DFT results

ordered Sc0.5In0.25Ga0.25N in Cmmm, #65 by TPSS → calculated Eg 0.5 eV
ordered Ge0.625Si0.375 in Pm, #6, (001) in-plane biaxial strain of +2.4% by HSE06 hybrid DFT (remark: doubtful) → calculated min. direct gap 0.653 eV
HfZrTiS6 in P3m1, +1.5% uniaxial strain along [11-20] by HISS (remark: doubtful: the cells may differ in a second way, such as a distortion that only some of them made, so their differences needn't come from the stated change) → calculated Eg 1.6 eV
Na2TlBiBr6 in R3 by vdW-DF-C09 → mh* (harmonic average over directions) 1.038 m_0